DFT results

| formula | space group | case | method | remark | formation energy [eV] |
|---|---|---|---|---|---|
| Hf4TaC5 | R-3m | neutral Ta-on-Hf antisite (site 1 of 2), 30-atom cell, from the pure elements | r²SCAN | doubtful | 0.66 |
| hafnium tantalum carbide (HfTa₅C₅) | C2/m, monoclinic | neutral point defect Nᵢ, 33-atom cell, from the pure elements | BEEF-vdW | doubtful: it includes the strain energy of another functional's geometry | -1.23 |